Simulation summary

Within r²SCAN, ordered Ba0.5Sr0.5TiO3 in P4/mmm (under uniaxial strain of -1.2% in the [100] direction) (remark: doubtful) is found to have a hole mass (harmonic mean over directions) of 1.180 m_e.
Mg2TiGeS6 in R3 was studied in MACE-MPA-0 (machine-learned potential), where its shear modulus (Hill average) equals 18.84 GPa, its Young's modulus (Hill average) equals 51.30 GPa, its elastic constant C11 equals 99.97 GPa, its elastic constant C12 equals 63.78 GPa, its elastic constant C13 equals 34.26 GPa and its elastic constant C33 equals 95.94 GPa.